Computed values

With LDA, we obtain for CdSSe4 in Pmn21 (ε_[100] = +1.6%, uniaxial) a directional harmonic mean hole mass ⟨1/m_h*⟩⁻¹ of 0.420 m₀.
With AM05, we obtain for lutetium orthotantalate in P1 (remark: doubtful: it includes the strain energy of another functional's geometry) an energy relative to the P2/c ordering of 65.19 meV per atom.
Calculations on Mg3Cd3S5Se in P3m1 with PET-OMAD-S (machine-learned potential) (remark: without LO-TO splitting) yield a highest Γ-point phonon frequency of 341 cm⁻¹.
With PBE, we obtain for ZrVC2 in R-3m a density of states N(E) averaged over approximately E_F ± 0.2 eV of 0.457 states/eV per atom and a Fermi velocity averaged over the Fermi surface of 3.930 10⁵ m/s.
With PBE, we obtain for Sc2GaAlO6 in R3 (using the Sc2InAlO6 cell parameters) a mean nearest-neighbour (NN) spacing of 1.986 Å and a ⟨d_NN⟩ (Ga site, 6-fold coordination) of 2.127 Å.
Calculations on CrZrCN in R3m (using the CrTiCN cell parameters) with PBE yield a c-axis unscreened plasma energy of 5.155 eV, a ⟨ρλ⟩ (orientational average) of 9.588 10⁻¹⁶ Ω m², a basal-plane ρλ of 10.53 10⁻¹⁶ Ω m² and a c-axis resistivity–mean free path product of 8.130 10⁻¹⁶ Ω m².
Calculations on ordered W0.5Mo0.5O2 in P2/c with PBE yield a density of 8.554 g cm⁻³, a mean nearest-neighbour (NN) spacing of 2.004 Å, a lattice parameter a of 4.895 Å, a lattice constant b of 5.719 Å, a lattice parameter c of 4.768 Å and a β angle of the conventional unit cell of 90.21 deg.
Calculations on FePO4 in Cmcm with HSE06 yield a net spin moment of 0.8 μ_B/atom.
With PBEsol, we obtain for In2GaP3 in Imm2 ([010], [001] shear strain component = +6.75%) a mean nearest-neighbour (NN) spacing of 2.414 Å, a shortest bond length from P to its first coordination sphere of 2.330 Å and a longest center-to-vertex distance in the P coordination polyhedron of 2.576 Å.
Calculations on Na2HgI4 in I-4 (+2% biaxial strain in the (001) plane) with PBEsol yield a V/N of 42 A^3/atom.
Calculations on Cu2InGaO4 in P2/m with r2SCAN+D4 yield a Debye temperature from elastic wave velocities of 404.6 K.
With HSE06@PBE, we obtain for AsTaF8 in Cmmm (at 1.5 GPa) a calculated lowest direct bandgap of 4.445 eV.